First-principles data

r2SCAN+U+rVV10 gives PbCo2Cl6 in C2/m a nearest neighbours (Co–Cl) of 2.24 Å and a nearest neighbours (Pb–Cl) of 2.84 Å. DFT-r2SCAN gives Hf2MnSi2 in C2/m a nearest neighbours (Mn–Si) of 2.32 Å, a nearest neighbours (Si–Si) of 2.37 Å and a nearest neighbours (Hf–Si) of 2.68 Å. DFT-r2SCAN predicts that ZrPdGa in Pnma has a nearest neighbours (Pd–Ga) of 2.60 Å and a nearest neighbours (Zr–Pd) of 2.79 Å. DFT-r2SCAN gives LaMg2Ga2 in P4/mmm a nearest neighbours (Ga–Ga) of 2.46 Å, a nearest neighbours (Mg–Ga) of 2.81 Å and a nearest neighbours (La–Ga) of 3.34 Å. DFT-r2SCAN gives Y6Rh2Au in Immm a nearest neighbours (Rh–Rh) of 2.62 Å, a nearest neighbours (Y–Rh) of 2.72 Å and a nearest neighbours (Y–Au) of 3.06 Å. DFT-r2SCAN gives WCoPt2 in I4/mmm a nearest neighbours (Pt–Pt) of 2.69 Å and a nearest neighbours (W–Co) of 2.69 Å. r2SCAN+U+rVV10 predicts that Tl2Cu3NpF12 in R-3m has a nearest neighbours (Cu–F) of 1.90 Å, a nearest neighbours (Np–F) of 2.16 Å and a nearest neighbours (Tl–F) of 2.93 Å. DFT-r2SCAN predicts that La12Co5Sb in Immm has a nearest neighbours (La–Co) of 2.61 Å and a nearest neighbours (La–Sb) of 3.56 Å. DFT-r2SCAN gives Sn2OF5 in C2/m a nearest neighbours (Sn–F) of 1.95 Å and a nearest neighbours (Sn–O) of 2.04 Å. DFT-r2SCAN predicts that Sc2PtAlS in P4/nmm has a nearest neighbours (Sc–S) of 2.55 Å and a nearest neighbours (Pt–Al) of 2.64 Å. DFT-r2SCAN gives MnRu2 in Cmcm a nearest neighbours (Ru–Ru) of 2.63 Å and a nearest neighbours (Mn–Ru) of 2.64 Å. DFT-r2SCAN gives Sr2LaPd9 in P63/mmc a nearest neighbours (Pd–Pd) of 2.70 Å, a nearest neighbours (La–Pd) of 3.13 Å and a nearest neighbours (Sr–Pd) of 3.13 Å. DFT-r2SCAN gives Ba6ZnIn3 in P21/m a nearest neighbours (In–In) of 3.36 Å, a nearest neighbours (Ba–Zn) of 3.39 Å and a nearest neighbours (Ba–In) of 3.46 Å. DFT-r2SCAN gives Na3Pt9B5 in Cmcm a nearest neighbours (Pt–B) of 2.08 Å and a nearest neighbours (Na–Na) of 2.88 Å. DFT-r2SCAN gives Fe8Sn2B3 in Pmmn a nearest neighbours (B–B) of 1.78 Å, a nearest neighbours (Fe–B) of 2.10 Å and a nearest neighbours (Fe–Sn) of 2.70 Å. DFT-r2SCAN gives ZnSnWO6 in P-31c a nearest neighbours (W–O) of 1.92 Å, a nearest neighbours (Sn–O) of 2.07 Å and a nearest neighbours (Zn–O) of 2.09 Å. DFT-r2SCAN gives LaPt2Ge2 in P21/c a nearest neighbours (Pt–Ge) of 2.49 Å and a nearest neighbours (La–Pt) of 3.19 Å. r2SCAN+rVV10 predicts that RbK2BiBr6 in R3 has a nearest neighbours (Bi–Br) of 2.86 Å, a nearest neighbours (K–Br) of 3.21 Å and a nearest neighbours (Rb–Br) of 3.30 Å. DFT-r2SCAN gives YRh2Pd3 in Cmmm a nearest neighbours (Rh–Rh) of 2.58 Å, a nearest neighbours (Rh–Pd) of 2.62 Å and a nearest neighbours (Y–Pd) of 3.01 Å. DFT-r2SCAN gives Ba5Si4 in C2/m a nearest neighbours (Si–Si) of 2.46 Å and a nearest neighbours (Ba–Si) of 3.41 Å. r2SCAN+rVV10 predicts that TlICl4 in Fddd has a nearest neighbours (I–Cl) of 2.53 Å and a nearest neighbours (Tl–Cl) of 3.26 Å. DFT-r2SCAN predicts that Th5Sn3 in P63/mcm has a nearest neighbours (Th–Sn) of 3.21 Å and a nearest neighbours (Th–Th) of 3.24 Å. DFT-r2SCAN gives KCrO3Cl in P21/c a nearest neighbours (Cr–O) of 1.60 Å, a nearest neighbours (Cr–Cl) of 2.17 Å and a nearest neighbours (K–O) of 2.75 Å. r2SCAN+rVV10 predicts that Li2HPO3·H2O in P21/c has a nearest neighbours (H–O) of 0.97 Å, a nearest neighbours (H–P) of 1.40 Å, a nearest neighbours (P–O) of 1.52 Å and a nearest neighbours (Li–O) of 1.87 Å. DFT-r2SCAN gives ScHfAu4 in P4/mmm a nearest neighbours (Au–Au) of 2.87 Å, a nearest neighbours (Hf–Au) of 2.89 Å and a nearest neighbours (Sc–Au) of 2.89 Å. DFT-r2SCAN predicts that Ca4PtAg2 in R-3m has a nearest neighbours (Ca–Pt) of 3.06 Å and a nearest neighbours (Ca–Ag) of 3.07 Å. r2SCAN+rVV10 predicts that Na6AgBr8 in Fm-3m has a nearest neighbours (Ag–Br) of 2.78 Å and a nearest neighbours (Na–Br) of 2.92 Å. DFT-r2SCAN predicts that SrY8 in Fmmm has a nearest neighbours (Y–Y) of 3.46 Å and a nearest neighbours (Sr–Y) of 3.70 Å. r2SCAN+U gives AcScPuO6 in P-31c a nearest neighbours (Pu–O) of 2.06 Å, a nearest neighbours (Sc–O) of 2.11 Å and a nearest neighbours (Ac–O) of 2.55 Å. DFT-r2SCAN predicts that Ti4VGa5 in P4/mmm has a nearest neighbours (V–Ga) of 2.74 Å, a nearest neighbours (Ga–Ga) of 2.77 Å and a nearest neighbours (Ti–Ti) of 2.77 Å. DFT-r2SCAN gives PdPt5As in P4/mmm a nearest neighbours (Pt–As) of 2.52 Å and a nearest neighbours (Pd–Pt) of 2.77 Å. DFT-r2SCAN gives Na2LaReN4 in Pmn21 a nearest neighbours (Re–N) of 1.80 Å, a nearest neighbours (La–N) of 2.31 Å and a nearest neighbours (Na–N) of 2.31 Å.